Computed values

Formula & Space group & System & Theory & Remark & Result \\
\hline
the (30-34)[1-210] symmetric tilt grain boundary in hcp Ti & - & - & DFT (r2SCAN) & not checked against measurements; r2SCAN puts another bulk phase lower & work of separation of the interface 3.25 J/m2 \\
W_6 cluster adsorbed on Cu(100) & - & minimum-energy surface-parallel geometry & r²SCAN+rVV10 & - & smallest W-W separation within the cluster 2.29 Å; min. distance to a surface copper atom 2.54 Å; Q_Bader of the cluster 0.89 e; net spin magnetization of the cluster by Hirshfeld partitioning 0.2 μ_B; cluster–substrate binding energy excluding the relaxation of the detached cluster (positive = bound) 15.26 eV \\
beta-N₄Si₃ & - & Ta at an interstitial site & DFT (r2SCAN) & - & nearest-neighbor Ta-N distance (charge state +4) 2.26 Å; nearest-neighbor Ta-N distance (charge state +3) 2.36 Å; nearest-neighbor Ta-N distance (charge state +2) 2.39 Å; nearest-neighbor Ta-N distance (charge state +1) 2.42 Å; nearest-neighbor Ta-N distance (charge state 0) 2.45 Å; nearest-neighbor Ta-N distance (charge state -1) 2.47 Å \\
bare Pt(111) surface & - & tricarbonyl(trimethylenemethane)ruthenium adsorbed on a full inhibitor layer of bis(dimethylamino)dimethylsilane (bound by SiMe2(NMe2)2 → SiC6H17N2* + ½ H2; 1.2 per nm²), less one molecule per cell,, 1.67 nm² of surface per supercell & transition-state theory on r²SCAN+rVV10 & not checked against measurements; with estimated vibrations & Arrhenius activation energy of molecular desorption at 250 °C 4.04 eV; log10 of the frequency factor for molecular desorption in s⁻¹ at 250 °C 18.9; log10[k_des,mol (s⁻¹)] at 150 °C -29.3; log10[k_des,mol (s⁻¹)] at 250 °C -20.1; log10[k_des,mol (s⁻¹)] at 350 °C -13.8 \\
Si-doped wurtzite Al₀.₇₅Sc₀.₂₅N with Si on 6.25% of cation sites and charge-compensating vacancies on 2.08% of cation sites & - & (0001)-oriented film at -2% biaxial strain, single Al₃₂Sc₁₂Si₃N₄₈ special quasirandom structure, monodomain & DFT (r2SCAN) & the same calculation in r2SCAN+rVV10 missed its lab check & effective piezoelectric coefficient d33,f of a clamped film along the film normal 5.51 pm/V \\
single rhenium adatom on suspended monolayer WS₂ (1H polytype) without defects & - & - & r²SCAN+rVV10 & this method missed its lab check; a second code binds it more weakly; a lower state that displaces an atom of the sheet isn't counted & E_bind at the most favourable binding site, free-atom reference, positive when bound 1.33 eV \\
amorphous HfO₂ with 6.7 OH/nm² & - & reaction C6H13S* + H2O → HexSH + OH* at a full inhibitor layer of hexanethiol (bound by HexSH + OH* → C6H13S* + H2O; 4.2 per nm²), 1.19 nm² of surface per supercell & r²SCAN+rVV10 & one patch of a glass that a learned potential made & net Bader charge of the reacting S atom at the TS -0.40 e; net Bader charge of the reacting O atom at the TS -1.26 e; net Bader charge of the reacting H atom at the TS 0.26 e \\
one Fe atom on free-standing monolayer 1T-SnS2 with two S vacancies, one in each face and as close as they can be & - & where it lands & r²SCAN+rVV10 & this method missed its lab check & atom–sheet distance, measured from the sheet's mid-plane 0.91 Å \\
neutral Y atom interacting with a neutral Xe atom in vacuum & - & pair energy minus the sum of the isolated-atom energies, lowest state found & scalar-relativistic ωB97M-V & not checked against measurements & interaction potential at an internuclear distance of 0.35 Å 8243.2 eV; interaction potential at an internuclear distance of 0.4 Å 5652.3 eV; interaction potential at an internuclear distance of 0.45 Å 4047.1 eV; interaction potential at an internuclear distance of 0.5 Å 3010.7 eV; interaction potential at an internuclear distance of 0.6 Å 1751.4 eV; interaction potential at an internuclear distance of 0.7 Å 1035.7 eV \\
CH₃* + O* → CH₂* + OH* step on the (111) surface of Ir & - & - & harmonic transition-state theory on RPBE//rev-vdW-DF2 & - & log10(kf/s⁻¹) at 200 °C, per site at unit coverages -1.8; log10(kf/s⁻¹) at 300 °C, per site at unit coverages 0.7; log10(kf/s⁻¹) at 400 °C, per site at unit coverages 2.4; log10 kb (s⁻¹ per site, unit coverages) at 300 °C 3.6 \\
α-cristobalite SiO₂(101) with 4.9 Q3 silanols (single Si-OH) per nm² & - & reaction O-AlMe2* + H2O + H2O → O-AlMe(OH)* + CH4 + H2O (co-reactant's ligand exchange; following O-H* + AlMe3 → O-AlMe2* + CH4; the grafted Al is bonded to one O and one OH of the surface), slab model with a 1.63 nm² lateral cell & rev-vdW-DF2//r²SCAN+rVV10 & not checked against measurements & ΔE_rxn from the separated reactants to the separated products -1.54 eV; best-site reaction energy including product desorption, from separated reactants to separated products (best of the sites found) -1.85 eV; reaction energy excluding product desorption (separated reactants to adsorbed products) -2.11 eV; total desorption energy for the two gaseous byproducts 0.57 eV \\
GaP & F4̄3m & shifted antiphase boundary on (110), translation state displaced in-plane from the ideal structure, recurring with a period of 29 Å & DFT (r2SCAN) & not checked against measurements & calculated bandgap narrowing 0.336 eV; valence-band offset relative to the perfect crystal (positive when the edge is higher) 0.169 eV; conduction band offset relative to the perfect crystal (positive upward) -0.167 eV \\
AlH(N(CH₃)₂)2/Al₃Sc(111) (Al/Sc-terminated) & - & - & detailed balance with unit sticking on RPBE//rev-vdW-DF2 & the same calculation in rev-vdW-DF2 missed its lab check on binding energies & log10 of the desorption rate constant in s⁻¹ at 200 °C 9.2; log10 of the desorption rate constant in s⁻¹ at 300 °C 10.7; log10 of the desorption rate constant in s⁻¹ at 400 °C 11.8 \\
4H-CSi & - & Co at an interstitial site & DD-RSH-CAM & a lower state may be missing; this method missed its lab check & highest stable defect charge state 2 e; lowest charge state that is stable -1 e \\
RhCp(CO)2 adsorbed on Al/Rh-terminated RhAl(110) & - & - & rev-vdW-DF2 & this method missed its lab check on binding energies & G_ads (harmonic), 10 Pa, 200 °C -1.20 eV; G_ads (harmonic), 10 Pa, 300 °C -0.90 eV; G_ads (harmonic), 10 Pa, 400 °C -0.61 eV \\
non-polar orthorhombic (Pbcn) HfO2 with N on 3.12% of the anion sites and compensating vacancies on 1.56% of the O sites & - & relaxed lattice, Hf₃₂O₆₁N₂ simulation cell & r²SCAN+rVV10 & not checked against measurements & calculated E_gap (counting any defect levels) 3.5 eV \\